Simulation summary

Experiment gives unstrained Mg4Ta2O9 (Nb2Mn4O9 type, P-3c1) a = 5.17, c = 14.143 Å. With r2SCAN, we obtain for corundum-type Mg₄Ta₂O₉ (+1.5% (11-20) biaxial strain) a length of lattice vector a of 5.196 Å, a c-axis lattice parameter of 14.24 Å, a crystallographic density Dx of 6.095 g cm⁻³, a mean nearest-neighbor separation of 1.968 Å, a distance from tantalum to the closest atom in its first coordination shell of 1.904 Å and a maximum distance from Ta to its first-shell neighbors of 2.139 Å.

Calculations on Cd1 O3 Sn1 [C2/m, monoclinic] with PBEsol (remark: doubtful) yield a length of lattice vector a of 11.88 Å.